K2PtS2 [Cmc21], at 2 GPa by GW (G₀W₀@PBE) → computed lowest direct bandgap 3.109 eV
GeMo [No. 129] by PBEsol → volume 14.9 Å³ per atom